Calculated properties

## (2×2)-O/Ru(0001) (0.25 ML, hcp hollow), Hf atom (bonded to 10 C and 2 Cl, and to O of the surface) of intact adsorbed HfCp2Cl2, θ = 0.99 nm⁻²
PBEsol ΔSCF on r2SCAN+rVV10 geometries results
remark: its lab check passed, but had no case like this; its calibration, in a metal, may not carry over; less sure for a transition metal in a compound
Hf 4f7/2 binding energy (referenced to the Fermi level, calibrated to one measured line): 16.19 eV